monoclinic La4SbP2Se (P2/m), neutral P interstitial, 32-atom cell, from the pure elements by SOGGA (remark: doubtful: it includes the strain energy of another functional's geometry) → defect formation energy 0.86 eV
PbSnSTe (P-1), neutral H interstitial, 32-atom cell, from the pure elements by SOGGA (remark: doubtful: it includes the strain energy of another functional's geometry) → defect formation energy 0.69 eV
triclinic In3ZnAsSe4 (P1), neutral Se vacancy defect (site 4 of 4), 36-atom cell, from the pure elements by HSE06 → defect formation energy 2.23 eV
monoclinic Ga7InPSb7 (Cm), neutral Ga vacancy defect (site 7 of 7), 32-atom cell, from the pure elements by r2SCAN (remark: doubtful) → defect formation energy 2.33 eV
SrMg2PtGe (I4mm), neutral Pt interstitial, 25-atom cell, from the pure elements by HSE06 (remark: doubtful: it includes the strain energy of another functional's geometry) → defect formation energy -0.06 eV
rhombohedral WZr3C4 (R-3m), neutral W vacancy defect, 32-atom cell, from the pure elements by vdW-DF2 (remark: doubtful: it includes the strain energy of another functional's geometry) → defect formation energy 3.08 eV
cubic FeMn2As (F-43m), neutral Mn vacancy defect (next to 4 As and 4 Mn), 32-atom cell, from the pure elements by optB88-vdW (remark: doubtful: it includes the strain energy of another functional's geometry) → defect formation energy -0.40 eV
monoclinic Mo3TiS7Se (Pm), neutral S vacancy defect (site 3 of 7), 24-atom cell, from the pure elements by r2SCAN (remark: doubtful: it includes the strain energy of another functional's geometry) → defect formation energy 2.28 eV
tetragonal Mo5VTi2 (I4/mmm), neutral Ti antisite on the Mo site (next to 8 Mo), 32-atom cell, from the pure elements by PBEsol → defect formation energy 0.28 eV
monoclinic Ga6NP2As3 (C2), neutral As interstitial, 36-atom cell, from the pure elements by PBEsol → defect formation energy 2.97 eV
monoclinic VAgF6 (C2/m), neutral vanadium vacancy defect, 32-atom cell, from the pure elements by PBEsol → defect formation energy 15.32 eV
Ca3SbBr3 (Pm-3m), neutral Br-on-Sb antisite, 28-atom cell, from the pure elements by GAM (remark: doubtful: it includes the strain energy of another functional's geometry) → defect formation energy 0.68 eV
monoclinic HgO (C2/c), neutral H interstitial, 36-atom cell, Hg-rich by HSE06+D3(BJ) (remark: doubtful: it includes the strain energy of another functional's geometry) → defect formation energy 0.26 eV
Sc3HfCu2 (P4/mmm), neutral Cu vacancy, 24-atom cell, from the pure elements by HSE06 (remark: doubtful: it includes the strain energy of another functional's geometry) → defect formation energy 1.31 eV
Pt2Ge (I4/mmm), neutral O interstitial, 24-atom cell, Ge-rich by MACE-MPA-0 (machine-learned potential) → defect formation energy 0.72 eV
tetragonal BiLa14Mg (P4/mmm), neutral Mg antisite on the La site (site 5 of 5), 32-atom cell, from the pure elements by rMS-RPBEl (remark: doubtful: it includes the strain energy of another functional's geometry) → defect formation energy 0.09 eV